At the the Bethe-Salpeter equation for an X-ray absorption spectrum (on r2SCAN's bands) level, K3BAs2 [C2/c] shows a cross-section at the first peak of the B K edge by the Bethe-Salpeter equation of 10.6 Mb.